DFT results

Calculations on a self-trapped hole in V2MgAg2BaO8 (P-3) with r2SCAN yield a trapping energy E_trap of 0.67 eV, a level position above the VBM of 1.68 eV, a distortion energy E_dist of 1.01 eV and a migration barrier of 0.31 eV.
With r2SCAN, we obtain for a self-trapped electron in GaHg2AgS4 (I-42m) (remark: no self-trapped carrier was found) a trapping energy E_trap of 0.00 eV.
With r2SCAN, we obtain for a self-trapped electron in double perovskite MoCaSr2O6 a trapping energy E_trap of 0.35 eV, an energy level below the conduction band minimum of 1.23 eV, a distortion energy E_dist of 0.88 eV and a migration barrier of 0.18 eV.
With r2SCAN, we obtain for a self-trapped electron in UK2O4 (I4/mmm) a trapping energy E_trap of 0.76 eV, an energy level below the conduction band minimum of 1.54 eV, a distortion energy E_dist of 0.78 eV and a migration barrier of 0.23 eV.
With r2SCAN+rVV10, we obtain for a self-trapped hole in In2AgAsS2 (I-4m2) (remark: no self-trapped carrier was found) a trapping energy E_trap of 0.00 eV.
Calculations on a self-trapped electron in Ga2ZnSiAs4 (I-42m) with r2SCAN (remark: no self-trapped carrier was found) yield a trapping energy E_trap of 0.00 eV.
Calculations on a self-trapped hole in BaLa2ZnO5 (I4/mcm) with r2SCAN yield a trapping energy E_trap of 0.33 eV, a level position above the VBM of 1.22 eV, a distortion energy E_dist of 0.89 eV and a migration barrier of 0.18 eV.
With r2SCAN, we obtain for a self-trapped electron in MgBeSe2 (I-42d) (remark: no self-trapped carrier was found) a trapping energy E_trap of 0.00 eV.